Calculated properties

Ir4Rh6NiPt3 [P1] was studied in DFT (LDA), where its density of states within about 0.4 eV of the Fermi level equals 1.375 states/eV per atom.